First-principles data

At the r2SCAN level, Pb4MgS5 [R-3m] shows a calculated bandgap of 0.59 eV.
At the SCAN level, Sr6SnS8 [Fm-3m, No. 225] shows an orientationally averaged effective hole mass (harmonic average) of 0.661 m_0.
At the PBEsol level, Mg3Zn3S2Te3Se [Cm, No. 8] (-2% axial strain in the [010] direction) shows a calculated minimum vertical band gap of 1.304 eV.
At the r2SCAN level, TiSe2 [I41/amd, No. 141] shows an electronic density of states near the Fermi level (within about 0.2 eV) of 0.231 states/eV per atom.
According to PBEsol+D3, NaLiSeO4 [I-4] has a calculated bandgap of 4.07 eV.
At the vdW-DF-cx level, Si4C3Ge [I-42m, No. 121] shows a V/N of 12.8 Å^3/atom.
According to mTASK, Ni2GeO4 [Fd-3m] (-1% biaxial strain in the (001) plane) has a magnetic moment of 0.57 μ_B/atom.
At the HSE06 level, NaLiCa2AsP [Pm, No. 6] shows a calculated bandgap of 2.37 eV.
According to LDA, CsAgPo [P4/nmm, No. 129] ((001) plane strained biaxially by +1%) has a calculated minimum vertical band gap of 0.329 eV.
At the PET-OMAD-S (machine-learned potential) level, Li3Ti3Ir3SnSi2 [Imm2] (+2.25% biaxial strain in the (100) plane, other dimensions held) shows a softest optical mode frequency at q = 0 (negative if unstable) of 81.22 cm⁻¹.
At the PET-OMat-S (machine-learned potential) level, IrNi2Ag [R-3m] shows an elastic stiffness constant C44 of 60.01 GPa, a Poisson's ratio (Hill) of 0.307, a longitudinal wave speed c_L in a polycrystal of 4.717 km/s, a v_t (polycrystal) of 2.487 km/s and an elastic Debye temperature θ_D of 347.3 K.
According to PBEsol, Cs2KH6N3 [Cm] has a formation enthalpy of -0.38 eV/atom.